{"formula": "orthorhombic Ti₂VMo₅N₄", "sg": "Pmm2", "xc": "r2SCAN", "electronic DOS in a window of about ±0.4 eV centered on the Fermi energy [states/eV per atom]": 0.525}